Cs2Ba2(CO3)3 [I213]; HSE06; calculated least direct gap: 6.29 eV; calculated band gap with spin-orbit coupling: 6.25 eV
Au5ZnIn [Cmcm]; r²SCAN; electrons per atom (filled shells, In 5p): 2.5; band centre from the Fermi level (filled shells, In 5p): -4.03 eV
KSr2NpO5 [Immm]; r2SCAN+U; nearest neighbours (Np–O): 2.12 Å; nearest neighbours (Sr–O): 2.41 Å; nearest neighbours (K–O): 3.13 Å
GeF4 (germanium tetrafluoride) [I-43m]; r2SCAN+rVV10; electron density of states mass: 0.71 m_e; effective density of conduction states at 300 K: 1.5e+19 per cm³; hole mass: 5.7 m_e; hole density of states mass: 11 m_e; effective density of valence states at 300 K: 8.8e+20 per cm³; distance to the next valence band: 0.00 eV
BaAl3 [P63/mmc]; r²SCAN; states at the Fermi level per eV per atom of its element (Ba 5d): 1.01; states at the Fermi level per eV per atom of its element (Al 3p): 0.61
IrPtB [P21/m]; r²SCAN; mean Bader basin volume (Ir): 16.0 Å³; mean Bader basin volume (Pt): 16.6 Å³; mean Bader basin volume (B): 5.7 Å³
MgMnPd2 [I4/mmm]; r²SCAN; mean Bader basin volume (Mg): 5.3 Å³; mean Bader basin volume (Mn): 12.4 Å³; mean Bader basin volume (Pd): 21.6 Å³
La6RhPt2 [P21/c]; r²SCAN; cohesive energy with spin-orbit coupling: 5.07 eV/atom
EuAl2Se2S2 [Cccm]; r2SCAN+rVV10; energy above hull: 6 meV/atom; cohesive energy: 4.61 eV/atom; density: 4.17 g/cm³
AuSn4 [I41/a]; r²SCAN; mean Bader basin volume (Au): 25.1 Å³; mean Bader basin volume (Sn): 26.4 Å³
AgCd3Cl8 [C2/m]; r2SCAN+rVV10; hole mass (along b): 1.3 m_e; hole mass (along c): 1.5 m_e
LaAuGa3 [I-4m2]; r²SCAN; calculated band gap with spin-orbit coupling: 0.00 eV